Calculated properties

[r²SCAN+rVV10] bare Ir(111) slab, C atom (in C5O5W; bonded to O and W; one of 3 alike) of the adsorbed product of the step W(CO)6 → W(CO)5* + CO*, surface coverage 0.98 nm⁻² (remark: the product may have lower forms): d(C–O) = 1.14 Å, d(C–W) = 2.03 Å, height relative to the topmost heavy atom of the surface before adsorption = 3.1 Å
[r²SCAN+rVV10] bare W(110), C atom (bonded to O and Ru, and to 3 W of the surface) of intact adsorbed RuCpEt(CO)2, coverage 0.88 per nm²: d(C–O) = 1.36 Å, d(C–Ru) = 2.06 Å, shortest C–W_surf bond distance = 2.05 Å, d_max(C–W_surf) = 2.39 Å, height relative to the topmost heavy atom of the surface before adsorption = 1.3 Å
[r²SCAN+rVV10] hydroxylated monoclinic HfO2(-111), with 2.3 terminal OH, 2.3 bridging OH and 2.3 H2O per nm², C atom (in C5HF6O2; bonded to O and 2 C; one of 2 alike) of reacted hexafluoroacetylacetone (enol) (split into C5HF6O2 (on Hf) and H (on O)), coverage 0.76 per nm² (remark: other products may be lower): d(C–O) = 1.24 Å, smallest bond length d(C–C) = 1.41 Å, longest C–C bond length = 1.54 Å, height relative to the topmost heavy atom of the surface before adsorption = 2.0 Å
[r²SCAN] ordered Hf₀.₅Zr₀.₅O₂ (Pc), carbon-strontium pair (CO–SrHf), polar orthorhombic phase, alternating Hf and Zr (001) planes, -2 charge state, 4-fold coordinated O site, C1 symmetry: bond length r(C–O) in the defect centre = 1.565 Å, net μ_spin = 0 μB
[r²SCAN+rVV10] bare Cu(111) slab, C atom (in C4O4W; bonded to O and W, and to Cu of the surface; one of 2 alike) of the adsorbed product of the step W(CO)5* → W(CO)4* + CO* (earlier: W(CO)6 dissociates at its bond to CO), surface coverage 1.14 nm⁻² (remark: the product may have lower forms): d(C–O) = 1.16 Å, d(C–W) = 2.04 Å, length of the C-Cu bond to the substrate = 2.34 Å, height relative to the topmost heavy atom of the surface before adsorption = 2.5 Å
[r²SCAN+rVV10] bare Mo(110), C atom (bonded to O and S, and to 2 Mo of the surface) of intact adsorbed COS, coverage 0.89 per nm² (remark: partly dissociated, with a bond stretched by over 18%; at best metastable, as a reacted form is lower): d(C–O) = 1.35 Å, d(C–S) = 1.86 Å, shortest C–Mo_surf bond distance = 2.11 Å, d_max(C–Mo_surf) = 2.18 Å, height relative to the topmost heavy atom of the surface before adsorption = 1.5 Å
[r²SCAN+rVV10] bare cubic TaN(100), distorted, C atom (bonded to 2 O, and to N and 2 Ta of the surface) of intact adsorbed CO2, coverage 0.65 per nm² (remark: the thin slab distorts; the surface is metastable, as it has a lower form; a bond of the surface opens): d(C–O) = 1.37 Å, length of the C-N bond to the substrate = 1.41 Å, length of the C-Ta bond to the substrate = 2.27 Å, height relative to the topmost heavy atom of the surface before adsorption = 1.0 Å
[r²SCAN+rVV10] a-Si₂N₂O terminated by NH₂ (1.7 nm⁻²), OH (3.4 nm⁻²) and NH (3.4 nm⁻²), C atom (bonded to O and 2 C, and to N of the surface) of intact adsorbed hexafluoroacetylacetone (enol), surface coverage 0.85 nm⁻² (remark: one small patch, and a learned potential made the glass; the surface is metastable, as it has a lower form; at best metastable, as a reacted form is lower): d(C–O) = 1.38 Å, smallest bond length d(C–C) = 1.48 Å, longest C–C bond length = 1.55 Å, length of the C-N bond to the substrate = 1.52 Å, height relative to the topmost heavy atom of the surface before adsorption = 0.5 Å
[r²SCAN+rVV10] dimerized Si(100) (2×1) with a monolayer of H, one on each dimer atom, C atom (in C5HCuF6O2; bonded to O and 2 C; one of 2 alike) of the adsorbed product of the step Si-H* + Cu(hfac)2 → Si-Cu(hfac)* + Hhfac, surface coverage 0.85 nm⁻² (remark: the product may have lower forms): d(C–O) = 1.26 Å, smallest bond length d(C–C) = 1.39 Å, longest C–C bond length = 1.54 Å, height relative to the topmost heavy atom of the surface before adsorption = 3.8 Å